First-principles data

Calculations on a Ga atom (neighbours O at 1.84, 1.89 and 1.92 Å; H at 1.52 Å; nearest metal Zn at 2.87 Å; 1.52 Å from the defect) at an O vacancy holding two H (charge 0; as two H on metals; the missing O was bonded to 3 Ga; nearest metals Ga at 1.9 Å, Ga at 2.1 Å, Ga at 2.6 Å, Ga at 3.0 Å and Ga at 3.4 Å) in amorphous Ga-Zn mixed oxide with a molar Ga-to-Zn ratio of 5:1 with r2SCAN ΔSCF (remark: not checked against measurements; a learned potential made the glass) yield a Ga 2p core-level binding energy shift relative to the Ga average in the defect-free film of -0.20 eV.

With HSE06 ΔSCF on r2SCAN geometries, we obtain for a Ga atom (neighbours O at 1.82, 1.83, 1.90, 2.15 and 2.26 Å; nearest metal Ga at 2.90 Å) in amorphous In-Ga mixed oxide with a molar In-to-Ga ratio of 1:5 (quenched structure 7, no defects) (remark: not checked against measurements; a learned potential made the glass) a Ga 2p core-level binding energy shift relative to the Ga average in the defect-free film of 0.27 eV.

With r2SCAN ΔSCF, we obtain for Ga on the Sb site (GaSb) in GaSb (charge -2, atom: Ga with 4 Ga at 2.42 to 2.43 Å, part of the defect) (remark: such values missed their lab check, which had only other elements; one k-point can split like atoms by about 0.3 eV) a change in gallium 2p binding energy from its perfect-crystal value of -1.68 eV, an initial-state Ga 2p binding-energy shift with respect to the pristine crystal of -1.46 eV and a final-state term of the Ga 2p CLS (referenced to the defect-free bulk) of -0.22 eV.

Calculations on a pair made of a P vacancy defect and Te incorporated on the P sublattice (VP–TeP) in GaP (charge +2, atom: Ga with 2 P at 2.41 Å, 1 Ga at 2.80 Å and 1 Te at 2.82 Å, 1.8 Å from the defect) with HSE06 ΔSCF on r2SCAN geometries (remark: such values missed their lab check, which had only other elements; one k-point can split like atoms by about 0.3 eV) yield a change in gallium 2p binding energy from its perfect-crystal value of 0.57 eV.

Calculations on In on Ga's site next to a vacancy of Ga in beta-Ga2O3 in C2/m (charge -3, on the Ga site with 4 O at 1.84 to 1.87 Å, the Ga site with 4 O at 1.84 to 1.87 Å, the Ga site with 4 O at 1.84 to 1.87 Å and the Ga site with 6 O at 1.94 to 2.08 Å, atom: Ga with 6 O at 1.89 to 2.17 Å, part of the defect) with HSE06 ΔSCF on r2SCAN geometries (remark: such values missed their lab check, which had only other elements) yield a ΔE_B(Ga 2p) relative to the perfect-crystal Ga site average of -1.44 eV.

With HSE06 ΔSCF, we obtain for a Ga atom (bonded to 1 H at 1.69 Å and 3 O at 1.79 to 1.85 Å; bonded to the added H; 1.0 Å into the amorphous In3GaZn2O8 from the interface) at an O vacancy with added 2 H (charge +2; 0.4 Å into the amorphous In3GaZn2O8 from the interface) in a stack of amorphous HfO2 on amorphous In3GaZn2O8 (remark: atoms' shifts narrowly missed their lab check; one small model of the interface) a ΔE_B(Ga 2p) relative to the same atom in the defect-free system of 0.99 eV.

With r2SCAN ΔSCF, we obtain for a Ga atom (neighbours O at 1.89, 1.90, 1.92, 2.10 and 2.19 Å; H at 1.88 Å; nearest metal Ga at 3.03 Å; 1.88 Å from the defect) at an O vacancy holding one H (charge -1; as H on metal; the missing O was bonded to 3 In and 1 Ga; nearest metals In at 1.9 Å, In at 2.0 Å, Ga at 2.1 Å, In at 2.7 Å and Ga at 3.7 Å) in amorphous In-Ga mixed oxide with a molar In-to-Ga ratio of 3:1 (remark: not checked against measurements; a learned potential made the glass; it may ionize in a larger cell; metals trap two of the electrons, and in HSE06 such forms are almost never as stable as charge +1; without the cell's charged background, about 0.2 eV higher per unit of positive charge) a Ga 2p core-level binding energy shift relative to the Ga average in the defect-free film of -0.04 eV.

With LAK ΔSCF on r2SCAN geometries, we obtain for a Ga atom (neighbours O at 1.79, 1.82, 1.84 and 1.90 Å; nearest metal In at 2.83 Å; 2.52 Å from the defect) at an O vacancy (charge +2; the missing O was bonded to 2 In, 1 Ga and 1 Zn; nearest metals Zn at 2.0 Å, Ga at 2.5 Å, In at 2.6 Å, In at 2.7 Å and Ga at 2.8 Å) in a-In–Ga–Zn–O with cation ratio In:Ga:Zn = 2:1:2 (remark: not checked against measurements; a learned potential made the glass; without the cell's charged background, about 0.2 eV higher per unit of positive charge) a Ga 2p core-level binding energy shift relative to the Ga average in the defect-free film of 0.26 eV.

Calculations on a Ga atom (neighbours O at 1.79, 1.82 and 1.84 Å; H at 1.63 Å; nearest metal In at 3.06 Å; 1.63 Å from the defect) at interstitial H (charge -1; as H on metal; nearest metals Ga at 1.6 Å, In at 1.9 Å, Ga at 2.9 Å, Ga at 3.3 Å and In at 3.6 Å) in amorphous In-Ga mixed oxide with a molar In-to-Ga ratio of 1:2 with LAK ΔSCF on r2SCAN geometries (remark: not checked against measurements; a learned potential made the glass; usually not the lowest form at this charge; without the cell's charged background, about 0.2 eV higher per unit of positive charge) yield a Ga 2p core-level binding energy shift relative to the Ga average in the defect-free film of -0.59 eV.

Calculations on a Ga atom (with a share of the trapped electrons; neighbours O at 1.83, 1.89 and 1.90 Å; nearest metal Ga at 2.47 Å; 1.27 Å from the defect) at an O vacancy with one H 3.5 Å away (charge -1; as H on metal; the missing O was bonded to 2 Ga and 1 Zn; the metals nearest to the vacant site are Ga at 1.3 Å, Ga at 1.8 Å, Zn at 2.1 Å, Ga at 3.2 Å and Ga at 3.5 Å) in amorphous Ga-Zn mixed oxide with a molar Ga-to-Zn ratio of 2:1 with LAK ΔSCF on r2SCAN geometries (remark: not checked against measurements; a learned potential made the glass; metals trap two of the electrons; without the cell's charged background, about 0.2 eV higher per unit of positive charge) yield a Ga 2p core-level binding energy shift relative to the Ga average in the defect-free film of -0.98 eV.

With HSE06 ΔSCF on r2SCAN geometries, we obtain for a Ga atom (neighbours O at 1.80, 1.82, 1.85 and 1.93 Å; nearest metal In at 3.00 Å; 3.06 Å from the defect) at interstitial H (charge +1; as a hydroxyl; nearest metals In at 2.5 Å, Ga at 2.5 Å, Ga at 2.7 Å, Ga at 3.1 Å and Ga at 3.1 Å) in amorphous In-Ga mixed oxide with a molar In-to-Ga ratio of 1:1 (remark: not checked against measurements; a learned potential made the glass; includes a lasting rearrangement of the glass; without the cell's charged background, about 0.2 eV higher per unit of positive charge) a Ga 2p core-level binding energy shift relative to the Ga average in the defect-free film of 0.65 eV.

With HSE06 ΔSCF, we obtain for a Ga atom (bonded to 4 O at 1.79 to 1.92 Å; 2.7 Å from the defect's centre; 6.8 Å into the amorphous InGaZnO4 from the interface) at an O vacancy (charge +2; 6.3 Å into the amorphous InGaZnO4 from the interface) in a stack of a-HfO2-coated a-InGaZnO4 (remark: atoms' shifts narrowly missed their lab check; one small model of the interface; includes a wider rearrangement of the stack; atoms move off their sites) a ΔE_B(Ga 2p) relative to the same atom in the defect-free system of 0.35 eV.

Calculations on a Ga atom (with a share of the trapped electrons; neighbours O at 1.94, 1.95, 2.03 and 2.05 Å; nearest metal Ga at 2.47 Å; 2.64 Å from the defect) at interstitial H (charge -1; as a hydroxyl; nearest metals Zn at 2.4 Å, Zn at 2.5 Å, Ga at 2.6 Å, Zn at 2.7 Å and Ga at 2.9 Å) in amorphous Ga-Zn mixed oxide with a molar Ga-to-Zn ratio of 1:1 with r2SCAN ΔSCF (remark: not checked against measurements; a learned potential made the glass; metals trap two of the electrons; without the cell's charged background, about 0.2 eV higher per unit of positive charge) yield a Ga 2p core-level binding energy shift relative to the Ga average in the defect-free film of -0.44 eV.

With HSE06 ΔSCF on r2SCAN geometries, we obtain for a Ga atom (with a share of the trapped electrons; neighbours O at 1.90, 2.00 and 2.06 Å; H at 1.79 Å; nearest metal In at 2.75 Å; 1.5 Å from the defect) at an O vacancy holding one H (charge -1; as H on metal; the missing O was bonded to 2 In and 1 Ga; nearest metals Ga at 1.5 Å, In at 2.0 Å, In at 2.6 Å, In at 3.2 Å and Ga at 3.2 Å) in amorphous In-Ga mixed oxide with a molar In-to-Ga ratio of 2:1 (remark: not checked against measurements; a learned potential made the glass; it may ionize in a larger cell; metals trap two of the electrons, and in HSE06 such forms are almost never as stable as charge +1; without the cell's charged background, about 0.2 eV higher per unit of positive charge) a Ga 2p core-level binding energy shift relative to the Ga average in the defect-free film of -0.69 eV.

With r2SCAN ΔSCF on HSE06 geometries, we obtain for a Ga atom (bonded to 5 O at 1.86 to 2.02 Å; 2.4 Å from the defect's centre; at the interface) at an O vacancy (charge +2; 0.8 Å into the β-Ga2O3 from the interface) in a stack of amorphous Al2O3 film on a β-Ga2O3(-201) substrate (remark: atoms' shifts narrowly missed their lab check; one small model of the interface; the glass has partly ordered; includes a wider rearrangement of the stack) a ΔE_B(Ga 2p) relative to the same atom in the defect-free system of 0.83 eV.

With PBEsol ΔSCF on HSE06 geometries, we obtain for a Ga atom (bonded to 1 F at 1.78 Å and 3 N at 1.93 to 1.95 Å; bonded to the added F; 0.8 Å into the GaN from the interface at the Ga face (0001) of GaN) at a Ga dangling bond (backed by three N) with added F (charge 0; at the interface at the Ga face (0001) of GaN) in a stack of slab of GaN with SiO2-covered polar faces (remark: atoms' shifts narrowly missed their lab check; one small model of the interface) a shift in the gallium 2p core-electron binding energy from its mean inside the pristine GaN of -0.03 eV, a Ga 2p binding energy shift due to initial-state effects, relative to the line averaged over the GaN interior before the defect is introduced of -0.40 eV and a final-state contribution to the Ga 2p binding-energy shift relative to the mean line inside defect-free GaN of 0.37 eV.